First-principles data

Task: estimate the r2SCAN result for the (0001) surface of V4GaAlN2 (space group P-6m2) (ending in Ga over V and, on the other side, ending in V over N, V and Al).
Answer: mean surface energy γ 2.44 J m⁻² and mean direction-averaged surface stress (tensile positive) 1.5 N/m

Q: What does DD-RSH-CAM give for interstitial H in Sr2SnS4 (space group Ama2)?
A: The ε(-/+) − E_v is 2.97 eV and the E_c − ε(-/+) is 1.35 eV.